Calculations on the initial uptake of MoCl5 after the inhibitor p-toluidine (100 Pa; a full layer wherever it stays) on bare W(110) versus amorphous Si3N4 with 4.3 NH2 and 4.3 NH per nm² (precursor at 10 Pa) with transition-state theory on optB88-vdW//r²SCAN+rVV10 (no better than guessing on published processes) (remark: r2SCAN+rVV10 missed its lab check on sticking probabilities; first steps on ideal surfaces, not a film's selectivity; one patch of a glass that a learned potential made; the limits are for a further step that takes 1 s or no time; the slab has a lower form; this approach missed its lab check on selectivity; uptake on Si3N4 may be too high; uptake on W(110) may be too high) yield a lower limit of log10 of the uptake-rate ratio W(110)/Si3N4 at 550 °C of -12.3 and an upper limit of log10 of the uptake rate on W(110) over that on Si3N4 at 550 °C of 0.4.